First-principles data

formula & space group & system & functional & result \\
\hline
AlAsGaSb & Pmm2 & ε$_{biax}$ = -1.6% in the (001) plane & LDA & strain energy 4.288 meV/atom; avg. in-plane stress (+ = tension) -1.690 GPa \\
BaGaLiPd & R3m & - & r2SCAN & electronic density of states near the Fermi level (within about 0.2 eV) 0.721 states/eV per atom; mean Fermi velocity ⟨v$_{F}$⟩ 3.568 10⁵ m/s \\
CuCd2GaTe4 & I-42m & - & PET-OMat-S (machine-learned potential) & Tr(κ$_{L}$)/3 at 300 K 3.797 W/m-K; lattice thermal conductivity κ$_{⊥}$ (normal to c) at 300 K 3.843 W/m-K; κ$_{L}$,c(300 K) 3.704 W/m-K; direction-averaged lattice contribution to the thermal conductivity at 300 K with every element isotopically pure 3.845 W/m-K \\
IrLa$_{2}$Pd & Amm2 & - & PBEsol & minimum optical phonon frequency ω$_{min}$ at the Γ point (imaginary modes negative) 60.97 cm^-1; λ$_{ep}$ 0.368; conduction-electron mean free path at 300 K 7.125 nm \\
Nb$_{6}$PdTa & I4/mmm & - & HSE06 & formation energy from the elements -0.1 eV per atom \\
Al$_{3}$Ir$_{2}$Rh & Cmmm & - & PBEsol & minimum optical phonon frequency ω$_{min}$ at the Γ point (imaginary modes negative) 109.6 cm^-1 \\
CaIn$_{4}$Zn$_{2}$ & I4/mmm & - & PBEsol & electronic density of states near the Fermi level (within about 0.2 eV) 0.309 states/eV per atom \\
Al$_{3}$As$_{4}$Ca$_{4}$GaO$_{4}$ & P1 & - & r2SCAN & minimum optical phonon frequency ω$_{min}$ at the Γ point (imaginary modes negative) 46.27 cm^-1; mean electronic dielectric constant ε$_{∞}$ 6.175; isotropically averaged refractive index n(λ → ∞) 2.485 \\
Se$_{3}$TeV$_{2}$ & P$\bar{3}$m1 & - & r²SCAN+D3(BJ) & formation energy from the elements -0.7 eV per atom \\
AgAs$_{2}$AuCs$_{4}$ & C2/m & - & PET-MAD-S 1.6 (machine-learned potential) & minimum optical phonon frequency ω$_{min}$ at the Γ point (imaginary modes negative) 39.52 cm^-1 \\
LaPdSn & P$\bar{6}$m2 & - & r²SCAN+SOC & formation energy from the elements -1.0 eV per atom \\
Sr2Fe2OS2Cl2 & I4/mmm & +1% uniaxial strain along [001] & r²SCAN+SOC & total magnetic moment per atom 0.9 μB/atom \\
AgCoHf$_{4}$ & P4/mmm & - & r2SCAN & theoretical energy band gap 0.0 eV \\
AlBP$_{2}$ & Pmc2$_{1}$ & - & PBEsol & Tr(κ$_{L}$)/3 at 300 K 79.98 W/m-K; direction-averaged lattice contribution to the thermal conductivity at 300 K with every element isotopically pure 80.91 W/m-K \\
Se$_{2}$Y & C2/m & - & PET-OMAD-S+D3(BJ) (machine-learned potential) & volume per atom 25 Å^3/atom \\
InGa3NSb3 & Cm & - & MACE-MPA-0 (machine-learned potential) & formation energy from the elements 0.1 eV per atom \\